DFT results

Calculations on InGa2AlAs4 [Amm2, No. 38] (uniaxial [100] strain of -1%) with HSE06 yield a lowest optical phonon at the zone centre (negative if imaginary) of 51.28 cm⁻¹.

With r2SCAN, we obtain for CaZrPbO5 [P-1, No. 2] a lowest optical phonon at the zone centre (negative if imaginary) of 61.62 cm⁻¹, a mean electronic relative permittivity of 4.758 and a long-wavelength refractive index (mean over directions) of 2.181.

Calculations on CaAu2Al [R-3m, No. 166] with PBEsol yield a lowest optical phonon at the zone centre (negative if imaginary) of 83.29 cm⁻¹, a resistivity from phonons at 300 K (in the basal plane) of 8.817 μΩ cm, a resistivity from phonons at 300 K (along c) of 25.98 μΩ cm, an electron-phonon coupling constant λ of 0.471 and an electrons' mean free path at 300 K of 9.286 nm.

Calculations on SnGe4SSe4 [R3m, No. 160] (uniaxial [0001] strain of -3%) with PBEsol (remark: doubtful: it relaxed to a cell whose proportions differ from the given one's by over 8%) yield a lowest optical phonon at the zone centre (negative if imaginary) of 26.38 cm⁻¹.

With PBEsol, we obtain for NbMo2Al9 [Fmmm] a lowest optical phonon at the zone centre (negative if imaginary) of -50.55 cm⁻¹.

Calculations on chalcopyrite BeSiN2 (-1% biaxial strain parallel to (110)) with PBEsol yield a lowest optical phonon at the zone centre (negative if imaginary) of 434.3 cm⁻¹, a mean lattice thermal conductivity at 300 K of 201.2 W/(m K), a lattice thermal conductivity across the c axis at 300 K of 190.4 W/(m K), a lattice thermal conductivity along the c axis at 300 K of 222.7 W/(m K) and a mean lattice thermal conductivity at 300 K with a single isotope of each element of 211.6 W/(m K).

With r2SCAN, we obtain for SrMg5As4 [P-3m1, No. 164] a lowest optical phonon at the zone centre (negative if imaginary) of 62.54 cm⁻¹, a mean lattice thermal conductivity at 300 K of 2.033 W/(m K), a lattice thermal conductivity across the c axis at 300 K of 2.019 W/(m K), a lattice thermal conductivity along the c axis at 300 K of 2.062 W/(m K) and a mean lattice thermal conductivity at 300 K with a single isotope of each element of 2.052 W/(m K).

With PBEsol, we obtain for Nb3Si5As [C2, No. 5] a lowest optical phonon at the zone centre (negative if imaginary) of 141.3 cm⁻¹.

With HSE06, we obtain for Cu3O [P-31m, No. 162] (6 GPa) a lowest optical phonon at the zone centre (negative if imaginary) of 106.5 cm⁻¹.

Calculations on Hg2STe [I-42d] with Stillinger-Weber (force field) yield a lowest optical phonon at the zone centre (negative if imaginary) of 53.60 cm⁻¹.

With SevenNet-l3i5 (machine-learned potential), we obtain for Pb5S3Se2 [R-3m] a lowest optical phonon at the zone centre (negative if imaginary) of 21.07 cm⁻¹.

Calculations on Y2HfTi3Ir4 [C222, No. 21] (uniaxial [100] strain of -0.8%) with r2SCAN yield a lowest optical phonon at the zone centre (negative if imaginary) of 70.64 cm⁻¹.

Calculations on cubic perovskite BaNbO3 with HSE06 yield a lowest optical phonon at the zone centre (negative if imaginary) of 134.2 cm⁻¹.

Calculations on Zr2Ni2Sn [Cmmm, No. 65] with PBEsol yield a lowest optical phonon at the zone centre (negative if imaginary) of 92.17 cm⁻¹.

Calculations on Sc3Zn2Ga [P-3m1] (+1.6% biaxial strain in the (0001) plane) with PET-OMat-S (machine-learned potential) yield a lowest optical phonon at the zone centre (negative if imaginary) of 99.44 cm⁻¹.

With HSE06, we obtain for MgZnSi2As4 [Pc, No. 7] a lowest optical phonon at the zone centre (negative if imaginary) of 62.17 cm⁻¹.

Calculations on Ag2Sb [Fm-3m, No. 225] with BEEF-vdW yield a lowest optical phonon at the zone centre (negative if imaginary) of 77.27 cm⁻¹.

Calculations on Rb2HfCl2I4 [C2/m, No. 12] (uniaxial [100] strain of -1%) with PBEsol yield a lowest optical phonon at the zone centre (negative if imaginary) of 10.60 cm⁻¹.

Calculations on Cd3HgTl4Cl4 [I-42m, No. 121] (+1.2% biaxial strain parallel to (001)) with r2SCAN yield a lowest optical phonon at the zone centre (negative if imaginary) of 10.52 cm⁻¹.

With PBEsol, we obtain for TlGeI3 [R-3, No. 148] a lowest optical phonon at the zone centre (negative if imaginary) of 23.88 cm⁻¹, a mean electronic relative permittivity of 7.154 and a long-wavelength refractive index (mean over directions) of 2.675.

With r2SCAN, we obtain for Zn3S2Se [Cmc21, No. 36] a lowest optical phonon at the zone centre (negative if imaginary) of 64.76 cm⁻¹, a mean lattice thermal conductivity at 300 K of 19.24 W/(m K) and a mean lattice thermal conductivity at 300 K with a single isotope of each element of 20.45 W/(m K).

Calculations on Pt3Au2 [P-3m1, No. 164] with HISS yield a lowest optical phonon at the zone centre (negative if imaginary) of 23.05 cm⁻¹.

With r2SCAN, we obtain for LuCuO2 [R-3m] (-1% biaxial strain in the (10-10) plane) a lowest optical phonon at the zone centre (negative if imaginary) of 111.9 cm⁻¹.

Calculations on L12 TiPd3 with HSEsol yield a lowest optical phonon at the zone centre (negative if imaginary) of 136.6 cm⁻¹.